{"compound": "titania", "space_group": "P3₂21", "system": "+2.4% biaxial strain parallel to (0001)", "method": "PBE", "elastic strain energy [meV per atom]": 4.996, "average in-plane stress (tensile positive) [GPa]": 1.689}
{"compound": "Ge₂SiN₄", "space_group": "Cc", "method": "MACE-MPA-0 (machine-learned potential)", "heat of formation [eV/atom]": -0.4}
{"compound": "BaPbCu₄O₄ (barium lead copper oxide)", "space_group": "I4̄m2", "method": "PBEsol", "heat of formation [eV/atom]": -1.0}
{"compound": "GaIn₃Te₂Se₂", "space_group": "P3m1", "system": "+1% axial strain along [11̄00] at fixed cross-section", "method": "HSE03", "calculated smallest valence-to-conduction band gap at the same k-point [eV]": 0.586}
{"compound": "PTO", "space_group": "R3m", "method": "GW (G0W0 from PBE)", "calculated smallest valence-to-conduction band gap at the same k-point [eV]": 3.923}
{"compound": "HfTiSe₄ (hafnium titanium selenide)", "space_group": "P4̄m2", "method": "PBE", "volumetric mass density [g/cm³]": 6.579, "avg. NN distance rNN [Å]": 2.628, "unit-cell edge length a [Å]": 4.544, "lattice constant c [Å]": 6.628, "average Se-site bond length (2 nearest neighbors) [Å]": 2.628}
{"compound": "Ru₂CuP₂I₂", "space_group": "F4̄3m", "system": "-0.5% [111] uniaxial strain", "method": "PBE", "calculated VBM–CBM gap [eV]": 0.0}
{"compound": "B2 PdCu", "method": "WC", "mean carrier speed at the Fermi energy [10⁵ m/s]": 3.748}
{"compound": "titanium(IV) sulfide", "space_group": "P3̄m1", "system": "(0001) plane strained biaxially by +3%, remaining dimensions unchanged", "method": "PBE+D3(BJ)", "lowest optical-branch frequency at the BZ center (negative for an imaginary mode) [cm-1]": 131.2}
{"compound": "Nb₈As₃P₅", "space_group": "Cm", "method": "r²SCAN", "unit-cell edge length a [Å]": 12.05, "unit-cell edge length b [Å]": 3.376, "lattice constant c [Å]": 13.57, "volumetric mass density [g/cm³]": 7.035, "avg. NN distance rNN [Å]": 2.554, "∠(a, c) of the conventional cell [°]": 106.3}
{"compound": "PtCu3", "space_group": "Pm-3m", "method": "AM05", "D(E) averaged from about 0.2 eV below to about 0.2 eV above EF [states/eV per atom]": 0.450}
{"compound": "zirconium(IV) sulfide", "system": "nanosheet, uniaxially strained by +1.5% along a shortest lattice vector, transverse dimensions unchanged", "method": "r²SCAN", "electron affinity χ [eV]": 5.2}
{"compound": "Ti3SSe5", "space_group": "P3m1", "method": "PBE+D3(BJ)", "D(E) averaged from about 0.2 eV below to about 0.2 eV above EF [states/eV per atom]": 0.305}
{"compound": "Zn₂Mg₂S₃Se", "space_group": "P1", "system": "58% unlike-species pairs, Cm ordering", "method": "LAK", "calculated VBM–CBM gap [eV]": 3.3}
{"compound": "Sr₂TiSnO₆ (strontium titanium tin oxide)", "space_group": "Fm3̄m", "method": "LAK", "remark": "doubtful", "me* [m_e]": 3.41}
{"compound": "TiVS4", "system": "sheet", "method": "HSEsol", "remark": "doubtful: this k-mesh is coarse for a metal", "work function Φ [eV]": 6.0}
{"compound": "MnFe₆Co intermetallic", "space_group": "I4/mmm", "method": "revPBE", "total magnetic moment per atom [μB/atom]": 2.2}
{"compound": "titanium orthosilicate", "space_group": "Cmmm", "system": "-0.8% biaxial strain parallel to (010)", "method": "PBE", "distance from O to its farthest first-shell neighbor [Å]": 2.021, "lattice strain Δd/d0 of the (010) planes [%]": 0.147}
{"compound": "Sr2PbSnO6", "space_group": "I4/m", "method": "SevenNet-0 (machine-learned potential)", "heat of formation [eV/atom]": -2.0}
{"compound": "Ba₂TiVS₆ (barium titanium vanadium sulfide)", "space_group": "P3̄m1", "system": "+2% biaxial strain parallel to (0001)", "method": "PBE", "total magnetic moment per atom [μB/atom]": 0.0}
{"compound": "TaSiCSn", "space_group": "P3m1", "method": "PBE", "D(E) averaged from about 0.4 eV below to about 0.4 eV above EF [states/eV per atom]": 0.669}
{"compound": "Fe₄Co₂PtNi intermetallic", "space_group": "C2/m", "system": "+2% biaxial strain parallel to (001)", "method": "PBE", "V/N [A^3/atom]": 12}
{"compound": "boron antimonide", "system": "nanosheet", "method": "PBEsol+D3(BJ)", "electron affinity χ [eV]": 4.2}
{"compound": "copper", "space_group": "Fm3̄m", "experimental value": "bulk modulus 138 GPa (293 K)", "method": "WC", "remark": "doubtful", "incompressibility [GPa]": 175}